DFT results

crystal	symmetry	functional	remark	conduction-band effective mass [m0]
KYZnCl6	P312	DFT (PBEsol)	-	0.74
Ba2LaTaO6	R-3, #148	DFT (r2SCAN)	doubtful	0.86